DFT results

| Crystal | Symmetry | Theory | Remark | Electron mass in the heaviest direction [mₑ] |
|---|---|---|---|---|
| MgMoTe2Br2 | P3m1 | r2SCAN meta-GGA | or more | 50 |